Calculated properties

non-crystalline HfO2 with 6.7 surface OH groups per square nanometer, tetrakis(dimethylamido)hafnium adsorbed on a full inhibitor layer of 1,2,4-triazole (bound by triazole + OH* → C2H2N3* + H2O; 4.2 per nm²), A = 1.19 nm² per cell
functional: optB88-vdW//r²SCAN+rVV10
remark: not checked against measurements; one patch of a glass that a learned potential made
molecular E_ads, negative for exothermic adsorption: -1.49 eV

gaseous SiOClBr, name: bromochlorooxosilicon
functional: ωB97M-V//ωB97X-D3(BJ)
remark: not checked against measurements
VEA: 0.44 eV
EA_adiab: 1.85 eV
anion VDE: 3.09 eV

the gas-phase dissociation BaMe → Ba + CH3
functional: B2GP-PLYP-D3(BJ)//ωB97X-D3(BJ)
remark: not checked against measurements
bond cleavage energy at 0 K: 1.73 eV

the reaction MoO2(C2H4)Br* → MoO2Br* + C2H4* on Mo(110)
functional: r²SCAN+rVV10//rev-vdW-DF2
remark: the same calculation in rev-vdW-DF2 missed its lab check
ETS − EIS, with the adsorbed reactant as initial state: 0.56 eV

LaPd2Si2 [I4/mmm], monocrystalline with (101) top facet, current flow along [010], zero surface specularity
functional: r²SCAN + a Boltzmann size-effect model
remark: not checked against measurements; its bulk resistivity comes from a calculation that missed its lab check
295 K resistivity of a 5 nm-thick film: 42.2 μΩ-cm
295 K resistivity of a 10 nm-thick film: 33.4 μΩ-cm
295 K resistivity of a 20 nm-thick film: 28.9 μΩ-cm

a-InGaZnO4 (low density, 4.75 g/cc), H atom (neighbours Ga at 1.63 Å (which has 3 O), Zn at 1.94 Å (3 O); nearest O at 2.74 and 2.92 Å) at an O vacancy holding one H (charge +1; as H on metal; the missing O was bonded to 1 Ga and 2 Zn; nearest metals Ga at 1.8 Å, Zn at 2.1 Å, Zn at 2.8 Å, In at 3.1 Å and Ga at 3.7 Å)
functional: HSE06 on r²SCAN geometries
remark: such values missed their lab check, which had only other elements; a learned potential made the glass
²H quadrupolar coupling constant (C_Q): 0.069 MHz
quadrupolar asymmetry parameter ηQ: 0.15

Cl-passivated Si0.5Ge0.5(001)-(2×1) strained to the Si lattice constant (−2.0%), reaction GeH4(g) + Cl* → H* + GeH3Cl(g) (exchange with a surface group; the two bonds swap partners) at a surface Si atom, A = 2.36 nm² per surface cell
functional: transition-state theory on r²SCAN+rVV10
remark: not checked against measurements; one random arrangement of the alloy
log rate (base 10, s⁻¹ per free site) with the gas at 1 Torr as the initial state, at 400 °C: -8.1
log rate (base 10, s⁻¹ per free site) with the gas at 1 Torr as the initial state, at 600 °C: -5.5
log rate (base 10, s⁻¹ per free site) with the gas at 1 Torr as the initial state, at 800 °C: -3.8
log rate (base 10, s⁻¹ per free site) with the gas at 1 Torr as the initial state, at 1000 °C: -2.6

Ru(cyclo[C(CH2CH2)CHCHCHCHCH])(chd)* → Ru(chd)* + cyclo[C(CH2CH2)CHCHCHCHCH]* on Ru(10-15), chd: 1,3-cyclohexadiene
functional: harmonic transition-state theory on RPBE//rev-vdW-DF2
remark: no saddle, and the path may rise further
base-10 logarithm of the per-site reverse rate constant in s⁻¹ at 300 °C and unit coverages: 1.1

the aqueous reaction H4F2O3Si3 (SMILES F[Si]1(F)O[SiH2]O[SiH2]O1) + H2O → SiF2(OH)(OSiH2OSiH2OH), undissociated molecules at 1 mol/L in pure water, no explicit solvent
functional: PBE0-D3(BJ)/SMD//B3LYP-D4
remark: checked against only a few measurements
ΔrG(25 °C): -0.2 kJ mol⁻¹

Rh(CH2CHCH2) on Rh(211)
functional: RPBE//rev-vdW-DF2
remark: the same calculation in rev-vdW-DF2 missed its lab check
formation energy w.r.t. Rh(s) + CH4(g) + H2(g): 2.90 eV

clean RuAl(110) slab, surface Ru atom (bonded to 6 Al and 4 Ru, and to Cl of the adsorbate; level with the adsorbate-free surface's top heavy atom; one of 2 alike) beside reacted SiMe2Cl2 (split into C2H6Si (on Ru) and 2 × Cl (on Al and Ru)), surface coverage 1.00 nm⁻²
functional: r²SCAN+rVV10
remark: other products may be lower
smallest bond length d(Ru–Al): 2.52 angstrom
maximum bond distance r_max(Ru–Al): 2.66 angstrom
smallest bond length d(Ru–Ru): 2.84 angstrom
maximum bond distance r_max(Ru–Ru): 3.14 angstrom
Ru(surface)-Cl(adsorbate) bond distance: 2.48 angstrom

amorphous In-Ga-Zn oxide (In:Ga:Zn = 3:1:2), In atom (bonded to 5 O; 2.80 Å from the defect) at interstitial H (charge -1; as a hydroxyl; nearest metals Ga at 2.5 Å, In at 2.8 Å, Zn at 2.8 Å, Zn at 3.2 Å and Ga at 3.3 Å)
functional: LAK on r²SCAN geometries
remark: such values missed their lab check, which had only other elements; a learned potential made the glass; it may ionize in a larger cell; metals trap two of the electrons, and in HSE06 such forms are almost never as stable as charge +1
¹¹⁵In nuclear quadrupole coupling constant (C_Q): -253 MHz